First-principles data

Within r2SCAN with HSE06 band edges, a Te_C center in 3C-SiC [F-43m, no. 216] (remark: an unsure finite-size correction) is found to have a charge-state transition level (2+/+) referenced to the VBM of 1.94 eV and a charge-state transition level (2+/+) under the CBM of 0.29 eV.
MoNCl2* dissociation to MoNCl* and Cl* on the Mo/N termination of β-Mo2N(001) was studied in RPBE//rev-vdW-DF2, where its reaction barrier measured from the adsorbed reactant equals 0.46 eV.